Simulation summary

With r²SCAN, we obtain for an O atom (bonded to 3 In and 1 Ga; 2.87 Å from the defect) at an O vacancy holding one H (charge +1; as H on metal; the missing O was bonded to 1 In and 2 Ga; nearest metals Ga at 1.6 Å, In at 2.2 Å, Ga at 2.8 Å, In at 3.4 Å and Ga at 3.6 Å) in amorphous In-Ga-O with In:Ga = 1:1 (remark: such values missed their lab check; a learned potential made the glass; includes a lasting rearrangement of the glass) an electric quadrupole coupling constant C_Q of the O-17 nucleus of -2.99 MHz and an electric-field-gradient (EFG) asymmetry η of 0.85.
Calculations on an O atom (bonded to 2 In and 2 Zn; 3.26 Å from the defect) at interstitial H (charge +1; as a hydroxyl; nearest metals Zn at 2.3 Å, Zn at 2.4 Å, In at 2.7 Å, Zn at 2.9 Å and In at 2.9 Å) in amorphous In-Zn-O with In:Zn = 2:1 with HSE06 on r2SCAN geometries (remark: such values missed their lab check; a learned potential made the glass) yield an electric quadrupole coupling constant C_Q of the O-17 nucleus of -1.83 MHz.
With r2SCAN with semicore states, we obtain for an O atom (bonded to 4 In at 2.11 to 2.33 Å) in amorphous In-Zn-O with In:Zn = 5:1 (defect-free, melt-quenched sample 6) (remark: such values missed their lab check; a learned potential made the glass) an electric quadrupole coupling constant C_Q of the O-17 nucleus of 2.42 MHz.
Calculations on an O atom (bonded to 1 In and 2 Ga; 3.17 Å from the defect) at an O vacancy (charge +2; the missing O was bonded to 1 In and 2 Ga; nearest metals Ga at 1.9 Å, Ga at 2.3 Å, In at 2.5 Å, In at 3.0 Å and Ga at 3.2 Å) in amorphous indium gallium zinc oxide with an atomic ratio of In:Ga:Zn = 2:3:1 with LAK on r2SCAN geometries (remark: such values missed their lab check; a learned potential made the glass) yield an electric quadrupole coupling constant C_Q of the O-17 nucleus of 4.43 MHz.
With r²SCAN, we obtain for an O atom (bonded to 1 In and 2 Ga; 3.79 Å from the defect) at interstitial H (charge +1; as a hydroxyl; nearest metals Ga at 2.3 Å, Ga at 2.4 Å, In at 2.8 Å, Ga at 2.9 Å and In at 3.0 Å) in amorphous indium gallium zinc oxide with an atomic ratio of In:Ga:Zn = 1:2:1 (remark: such values missed their lab check; a learned potential made the glass; includes a lasting rearrangement of the glass) an electric quadrupole coupling constant C_Q of the O-17 nucleus of 5.24 MHz and an electric-field-gradient (EFG) asymmetry η of 0.29.
With LAK on r2SCAN geometries, we obtain for an O atom (bonded to 3 Ga; 3.81 Å from the defect) at interstitial H (charge -1; as a hydroxyl; nearest metals Ga at 2.4 Å, Ga at 2.5 Å, Ga at 2.7 Å, Ga at 2.7 Å and Ga at 2.8 Å) in amorphous Ga2O3 (remark: such values missed their lab check; a learned potential made the glass; metals trap two of the electrons) an electric quadrupole coupling constant C_Q of the O-17 nucleus of 4.43 MHz.
With r2SCAN with semicore states, we obtain for an O atom (bonded to 3 In and 1 Ga at 1.99 to 2.21 Å) in amorphous In-Ga-O with In:Ga = 2:1 (defect-free, melt-quenched sample 4) (remark: such values missed their lab check; a learned potential made the glass) an electric quadrupole coupling constant C_Q of the O-17 nucleus of 1.59 MHz.
With r²SCAN, we obtain for an O atom (bonded to 2 Ga and 2 Zn; 3.51 Å from the defect) at interstitial H (charge -1; as a hydroxyl; nearest metals Ga at 2.4 Å, Zn at 2.5 Å, In at 2.6 Å, Zn at 2.8 Å and Zn at 2.8 Å) in amorphous indium gallium zinc oxide with an atomic ratio of In:Ga:Zn = 1:3:2 (remark: such values missed their lab check; a learned potential made the glass; metals trap two of the electrons, and in HSE06 such forms are almost never as stable as charge +1) an electric quadrupole coupling constant C_Q of the O-17 nucleus of 1.94 MHz and an electric-field-gradient (EFG) asymmetry η of 0.81.
With r²SCAN, we obtain for an O atom (of a hydroxyl; neighbours Ga at 2.02 Å (which has 5 O), In at 2.17 Å (6 O), Zn at 2.23 Å (4 O); H at 0.969 Å; 0.97 Å from the defect) at interstitial H (charge -1; as a hydroxyl; nearest metals Ga at 2.5 Å, Zn at 2.7 Å, In at 2.7 Å, Ga at 3.0 Å and In at 3.0 Å) in amorphous indium gallium zinc oxide with an atomic ratio of In:Ga:Zn = 1:4:1 (remark: such values missed their lab check; a learned potential made the glass; it may ionize in a larger cell; metals trap two of the electrons, and in HSE06 such forms are almost never as stable as charge +1; includes a lasting rearrangement of the glass) an electric quadrupole coupling constant C_Q of the O-17 nucleus of -6.33 MHz and an electric-field-gradient (EFG) asymmetry η of 0.25.
With r²SCAN, we obtain for an O atom (bonded to 3 Ga; 3.96 Å from the defect) at an O vacancy (charge +2; the missing O was bonded to 2 Ga and 2 Zn; nearest metals Ga at 2.1 Å, Zn at 2.2 Å, Ga at 2.4 Å, Ga at 3.5 Å and Zn at 3.5 Å) in amorphous Ga-Zn oxide (Ga:Zn = 2:1) (remark: such values missed their lab check; a learned potential made the glass; includes a lasting rearrangement of the glass) an electric quadrupole coupling constant C_Q of the O-17 nucleus of 5.20 MHz and an electric-field-gradient (EFG) asymmetry η of 0.52.
With LAK on r2SCAN geometries, we obtain for an O atom (bonded to 4 Zn; 2.90 Å from the defect) at an O vacancy holding one H (charge +1; as H on metal; the missing O was bonded to 1 Ga and 3 Zn; nearest metals Ga at 1.8 Å, Zn at 2.3 Å, Zn at 2.4 Å, Zn at 2.5 Å and Zn at 3.6 Å) in amorphous Ga-Zn oxide (Ga:Zn = 1:2) (remark: such values missed their lab check; a learned potential made the glass) an electric quadrupole coupling constant C_Q of the O-17 nucleus of -1.42 MHz.
Calculations on an O atom (bonded to 4 In; 3.73 Å from the defect) at an O vacancy (charge +2; the missing O was bonded to 3 In; nearest metals In at 2.3 Å, In at 2.3 Å, In at 2.6 Å, In at 3.0 Å and In at 3.5 Å) in amorphous In<sub>2</sub>O<sub>3</sub> (a-In<sub>2</sub>O<sub>3</sub>) with LAK on r2SCAN geometries (remark: such values missed their lab check; a learned potential made the glass; includes a lasting rearrangement of the glass) yield an electric quadrupole coupling constant C_Q of the O-17 nucleus of -1.66 MHz.
With LAK on r2SCAN geometries, we obtain for an O atom (bonded to 2 Ga and 1 Zn; 3.37 Å from the defect) at an O vacancy (charge +2; the missing O was bonded to 3 Ga; nearest metals Ga at 2.0 Å, Ga at 2.2 Å, Ga at 2.2 Å, Ga at 3.1 Å and Ga at 3.6 Å) in amorphous Ga-Zn-O with Ga:Zn = 5:1 (remark: such values missed their lab check; a learned potential made the glass) an electric quadrupole coupling constant C_Q of the O-17 nucleus of 4.78 MHz.
Calculations on an O atom (of a hydroxyl; neighbours Ga at 1.98 Å (which has 5 O), Zn at 2.08 Å (5 O), Zn at 2.25 Å (5 O); H at 0.983 Å; 0.98 Å from the defect) at interstitial H (charge +1; as a hydroxyl; nearest metals Zn at 2.5 Å, Ga at 2.5 Å, Zn at 2.5 Å, Zn at 2.6 Å and Ga at 2.8 Å) in amorphous Ga-Zn-O with Ga:Zn = 1:1 with r²SCAN (remark: such values missed their lab check; a learned potential made the glass; includes a lasting rearrangement of the glass) yield an electric quadrupole coupling constant C_Q of the O-17 nucleus of -5.11 MHz and an electric-field-gradient (EFG) asymmetry η of 0.66.
With LAK on r2SCAN geometries, we obtain for an O atom (bonded to 1 In, 1 Ga and 2 Zn; 3.85 Å from the defect) at interstitial H (charge +1; as a hydroxyl; nearest metals Ga at 2.4 Å, Zn at 2.5 Å, In at 2.9 Å, Zn at 3.0 Å and Ga at 3.3 Å) in a-InGaZnO<sub>4</sub> model prepared by cooling at 3 K/ps (remark: such values missed their lab check; a learned potential made the glass) an electric quadrupole coupling constant C_Q of the O-17 nucleus of -3.40 MHz.
Calculations on an O atom (bonded to 3 Ga at 1.82 to 1.88 Å) (the lower in coupling of 2 such) in amorphous In-Ga-O with In:Ga = 1:5 (defect-free, melt-quenched sample 4) with r2SCAN with semicore states (remark: such values missed their lab check; a learned potential made the glass) yield an electric quadrupole coupling constant C_Q of the O-17 nucleus of 4.27 MHz.
With LAK on r2SCAN geometries, we obtain for an O atom (bonded to 4 In; 3.15 Å from the defect) at an O vacancy with one H 2.9 Å away (charge -1; as H on metal; the missing O was bonded to 3 In and 1 Zn; the metals nearest to the vacant site are In at 1.9 Å, In at 2.1 Å, Zn at 2.2 Å, In at 2.2 Å and In at 3.6 Å) in amorphous In-Ga-Zn oxide (In:Ga:Zn = 4:1:1) (remark: such values missed their lab check; a learned potential made the glass; it may ionize in a larger cell; metals trap two of the electrons, and in HSE06 such forms are almost never as stable as charge +1; the sign means little, as η is near 1) an electric quadrupole coupling constant C_Q of the O-17 nucleus of -1.29 MHz.
With LAK on r2SCAN geometries, we obtain for an O atom (bonded to 2 In and 1 Ga at 1.84 to 2.28 Å) in amorphous In-Ga-O with In:Ga = 1:2 (defect-free, melt-quenched sample 6) (remark: such values missed their lab check; a learned potential made the glass) an electric quadrupole coupling constant C_Q of the O-17 nucleus of 4.63 MHz.
Calculations on an O atom (bonded to 2 Ga and 1 Zn; 4.00 Å from the defect) at interstitial H (charge -1; as H on metal; nearest metals Zn at 1.6 Å, Zn at 1.7 Å, Ga at 3.0 Å, Ga at 3.1 Å and Zn at 3.6 Å) in amorphous indium gallium zinc oxide with an atomic ratio of In:Ga:Zn = 1:1:4 with r²SCAN (remark: such values missed their lab check; a learned potential made the glass; usually not the lowest form at this charge) yield an electric quadrupole coupling constant C_Q of the O-17 nucleus of 5.60 MHz and an electric-field-gradient (EFG) asymmetry η of 0.03.
Calculations on an O atom (bonded to 1 In and 3 Zn; 3.49 Å from the defect) at an O vacancy holding one H (charge -1; as H on metal; the missing O was bonded to 1 In and 3 Zn; nearest metals Zn at 1.5 Å, Zn at 1.9 Å, In at 2.2 Å, Zn at 2.7 Å and Zn at 2.9 Å) in amorphous In-Zn-O with In:Zn = 1:3 with r²SCAN (remark: such values missed their lab check; a learned potential made the glass; it may ionize in a larger cell; metals trap two of the electrons, and in HSE06 such forms are almost never as stable as charge +1) yield an electric quadrupole coupling constant C_Q of the O-17 nucleus of 1.06 MHz and an electric-field-gradient (EFG) asymmetry η of 0.84.
With r²SCAN, we obtain for an O atom (bonded to 1 In and 2 Zn; 1.76 Å from the defect) at interstitial H (charge +1; as a hydroxyl; nearest metals Zn at 2.2 Å, Zn at 2.4 Å, Zn at 2.4 Å, Zn at 2.7 Å and In at 2.7 Å) in amorphous In-Zn-O with In:Zn = 1:5 (remark: such values missed their lab check; a learned potential made the glass; includes a lasting rearrangement of the glass) an electric quadrupole coupling constant C_Q of the O-17 nucleus of 3.84 MHz and an electric-field-gradient (EFG) asymmetry η of 0.42.
With r²SCAN, we obtain for an O atom (bonded to 3 In and 1 Zn; 3.78 Å from the defect) at interstitial H (charge -1; as a hydroxyl; nearest metals In at 2.4 Å, In at 2.7 Å, In at 2.7 Å, In at 3.0 Å and Ga at 3.2 Å) in amorphous indium gallium zinc oxide with an atomic ratio of In:Ga:Zn = 3:1:1 (remark: such values missed their lab check; a learned potential made the glass; the structure isn't a minimum in HSE06; it may ionize in a larger cell; metals trap two of the electrons, and in HSE06 such forms are almost never as stable as charge +1) an electric quadrupole coupling constant C_Q of the O-17 nucleus of -2.76 MHz and an electric-field-gradient (EFG) asymmetry η of 0.21.
With LAK on r2SCAN geometries, we obtain for an O atom (bonded to 1 Ga and 3 Zn; 3.67 Å from the defect) at an O vacancy (charge 0; the missing O was bonded to 1 Ga and 2 Zn; nearest metals Ga at 1.5 Å, Zn at 1.5 Å, Zn at 1.8 Å, Ga at 3.1 Å and Zn at 3.2 Å) in amorphous Ga-Zn-O with Ga:Zn = 1:5 (remark: such values missed their lab check; a learned potential made the glass; the sign means little, as η is near 1) an electric quadrupole coupling constant C_Q of the O-17 nucleus of 2.64 MHz.
With LAK on r2SCAN geometries, we obtain for an O atom (bonded to 1 In and 3 Zn; 2.94 Å from the defect) at two interstitial H from a split H2 (charge 0; as one H on metal and a hydroxyl; the metals nearest to either H are Zn at 1.7 Å, Zn at 1.8 Å, Zn at 2.2 Å, In at 2.6 Å and In at 2.8 Å) in amorphous indium gallium zinc oxide with an atomic ratio of In:Ga:Zn = 2:1:3 (remark: such values missed their lab check; a learned potential made the glass) an electric quadrupole coupling constant C_Q of the O-17 nucleus of -1.36 MHz.